DFT results

## uncovered (111) face of palladium, surface Pd atom (bonded to 9 Pd, and to Xe of the adsorbate; level with the adsorbate-free surface's top heavy atom) beside reacted XeF2 (split into Xe (on Pd) and 2 × F (on Pd)), coverage = 0.95/nm2
r2SCAN+rVV10 results
remark: other products may be lower
length of the shortest palladium–palladium bond: 2.70 Å
maximum Pd–Pd bond length: 2.78 Å
length of the Pd-Xe bond to the adsorbed species: 2.94 Å